Ni(111) with adsorbed CH2NC(CH3)NC by r2SCAN+rVV10//rev-vdW-DF2 (remark: the same calculation in rev-vdW-DF2 missed its lab check) → ΔEf (vs. CH4(g), NH3(g), H2(g)) 5.63 eV
germanium-I, substitutional vanadium, using elemental reference phases for the atomic chemical potentials by hybrid DFT (HSE06) (remark: an unsure finite-size correction; a hybrid suits this metal reservoir poorly; not checked against measurements) → defect formation enthalpy with the Fermi energy at midgap 1.17 eV, most stable charge state with the Fermi level at midgap -1 e, E_f(q = 0, EF = E_VBM) 1.51 eV, E_f(q = -1, EF = E_VBM) 1.55 eV
Ga in place of one Pd atom in the top plane of the Pd(111) surface by rev-vdW-DF2 → signed vertical distance of Ga above the clean slab's top atoms -0.12 Å, off-centre displacement of the gallium atom 0.12 Å, nearest-neighbor Ga–Pd distance 2.65 Å, q_Bader(Ga) 0.60 e, greatest distance moved by a host atom 0.04 Å
breakdown of RhH(PF3)3 already adsorbed on Al/Rh-terminated RhAl(110) into RhH(PF3)2* and PF3* by optB88-vdW//rev-vdW-DF2 (remark: this method puts whole depositions too far uphill) → energy change of the surface reaction, each species adsorbed on its own -0.66 eV
Hf(NMe2)4 adsorbed on bare CoSi2(111), ending in a Si-Co-Si trilayer, molecular adsorption, coverage 0.91 nm⁻² by r2SCAN+rVV10 → shortest Hf(adsorbate)-Co(surface) bond length 3.20 Å, shortest N(adsorbate)-Si(surface) bond length 1.87 Å, largest-magnitude change in Hf-N bond length on adsorption (signed) 0.257 Å, largest-magnitude change in C-N bond length on adsorption (signed) 0.034 Å, largest-magnitude change in C-H bond length on adsorption (signed) -0.012 Å
the gas-phase reaction HfCl3(NEtMe) → HfCl3(NHMe) + C2H4 by transition-state theory on ωB97M-V//PBE0-D3(BJ) (remark: not checked against measurements) → log10 of the high-pressure-limit unimolecular rate constant k∞ in s⁻¹ at 200 °C -23.3, log10 of the high-pressure-limit unimolecular rate constant k∞ in s⁻¹ at 300 °C -16.9, log10 of the high-pressure-limit unimolecular rate constant k∞ in s⁻¹ at 400 °C -12.4
isolated slab with 12 metal-atom layers built from bulk ferroelectric Pca21 ZrO2 in the (001) orientation, P ∥ c, F⁻(ads) on the P+ face and substitutional F_O on the P− face, 1 of each per 27 Å² cell by r2SCAN+rVV10 (remark: not checked against measurements) → surface energy σ (mean of both faces, relative to the crystal and free HF and H2O at 0 K) 1.20 J/m2, formation energy relative to bulk monoclinic P21/c and gas-phase HF and H2O at 0 K 201.3 meV per cation, ΔE_bulk of the parent phase relative to the m-phase (P21/c) 34.8 meV per cation, vacuum level offset ΔE_vac (positive polar face minus negative polar face) -0.66 eV
reaction of adsorbed Al(CH3)2 with adsorbed MoO2Cl2 to form adsorbed Al(CH3)2Cl and MoO2Cl on Mo(111) by harmonic transition-state theory on r2SCAN+rVV10//rev-vdW-DF2 (remark: the same calculation in rev-vdW-DF2 missed its lab check on barriers) → 300 °C reverse rate constant per site at unit coverages, log10(k/s⁻¹) 7.3
In–As oxidation by H2O2(aq) in InAs modeled as the In(OH)2(H2O)-AsH2 cluster, alternative path (not the lowest found) via multi-step oxidation, 3 extra explicit waters, 1 M etchant by ωB97M-V/C-PCM//B3LYP-D4 (remark: this method missed its lab check; probably too high, as this functional overestimates saddles with a long O-O bond; the metal has fewer neighbors than in many solids, so may react far more easily than its film; the metal may hold too few waters; ωB97M-V's barriers on metals are below measured ones) → activation free energy at 25 °C (largest rise from the reactants or any earlier minimum) 139.7 kJ/mol
2H-aluminium nitride, substitutional boron impurity at the aluminum site, with 1 × 10²⁰ cm⁻³ of charge-neutral defects by r2SCAN + T-matrix and Boltzmann transport (remark: this method missed its lab check) → average inverse relaxation time for phonon-defect scattering at 2 THz (mass term only) 0.039 ns⁻¹, average inverse relaxation time for phonon-defect scattering at 3 THz (mass term only) 0.19 ns⁻¹, average inverse relaxation time for phonon-defect scattering at 4 THz (mass term only) 0.59 ns⁻¹, average inverse relaxation time for phonon-defect scattering at 6 THz (mass term only) 3.0 ns⁻¹, average inverse relaxation time for phonon-defect scattering at 8 THz (mass term only) 17 ns⁻¹, average inverse relaxation time for phonon-defect scattering at 12 THz (mass term only) 63 ns⁻¹
ruthenium (0001) substrate carrying an adsorbed layer of atomic nitrogen, in-plane cell area 1.02 nm² by optB88-vdW//rev-vdW-DF2 → adsorbate formation energy averaged over the layer, 13.8 nm⁻², with the chemical potential set by N2(g) 0.04 eV, adsorbate formation energy averaged over the layer, 15.7 nm⁻², with the chemical potential set by N2(g) 0.27 eV
a-In–Ga–Zn–O with cation ratio In:Ga:Zn = 1:1:4, Zn atom (bonded to 4 O at 1.96 to 2.05 Å), defect-free quenched configuration #3 by DFT (r2SCAN) (remark: such values missed their lab check; a learned potential made the glass) → QCC C_Q for Zn-67 19.6 MHz, quadrupolar asymmetry parameter ηQ 0.54